Task: estimate the GGA-PBEsol result for the Ga(Ge)–P(Ge) complex in diamond-cubic germanium (Fd-3m, no. 227) (C_3v configuration in the 0 charge state, lattice constants fixed at measured values).
Answer: average distance between the defect P and its 3 neighbouring Ge atoms in a supercell of 64 lattice sites sampled at a single k-point 2.405 Å